With r2SCAN+U, we obtain for nickel gallium oxide (Ni7Ga2O10) (space group Cm) an energy of formation of -1.46 eV/atom.
With DFT-r2SCAN, we obtain for Ba4Ag3Si20 (space group P-43n) an energy of formation of -0.15 eV/atom.
With DFT-r2SCAN, we obtain for Ca12Ga8Al3SbSi12N36 (space group P1) an energy of formation of -1.21 eV/atom.
With r2SCAN+rVV10, we obtain for Ga2Ge2AsTe (space group R3m) an energy of formation of -0.27 eV/atom.